First-principles data

| Crystal | Space group | Method | Result |
|---|---|---|---|
| grossite (CaAl4O7) | - | r²SCAN | high-frequency dielectric constant ε_∞ 2.68; lowest optic-mode frequency ω_opt,min 108 1/cm; highest zone-centre vibrational frequency including the LO shift 1007 1/cm; Pekar factor 1/ε_∞ − 1/ε_0 0.258 |
| SrCaSn2O6 | #148 | HSE06 | computed band-gap energy 4.66 eV |